Computed values

1. low-density a-InGaZnO4 model with ρ = 5.53 g·cm⁻³, In atom (bonded to 5 O at 2.01 to 2.32 Å), quenched, defect-free, sample ID 4: LAK on r2SCAN geometries (remark: such values missed their lab check, which had only other elements; a learned potential made the glass; the sign means little, as η is near 1) ¹¹⁵In quadrupole coupling C_Q (eQV_zz/h) 262 MHz